Calculated properties

formula	space group	system	method	result
AlCuAg2	P4/mmm	-	DFT (PBEsol)	elastic constant C13 119.0 GPa; elastic constant C33 139.1 GPa; elastic constant C44 65.92 GPa; ν (Hill average) 0.366; polycrystalline longitudinal elastic wave velocity v_l 4.570 km s⁻¹; shear sound speed (polycrystalline) 2.102 km s⁻¹
IrAuCu4	Pmmm	-	PET-OMat-S (machine-learned potential)	VRH shear modulus G 44.80 GPa; Hill-averaged Young's modulus 123.0 GPa; ν (Hill average) 0.373; polycrystalline longitudinal elastic wave velocity v_l 4.087 km s⁻¹; shear sound speed (polycrystalline) 1.838 km s⁻¹; Debye temperature derived from elastic moduli 259.7 K
Hg4PbZnS2Se4	Cm	-	HSE06 hybrid DFT	calculated lowest direct bandgap 1.448 eV
Ag2CoLa4	C2/m	under 8 GPa pressure	WC	density of states within about 0.2 eV of the Fermi energy 0.918 states/eV per atom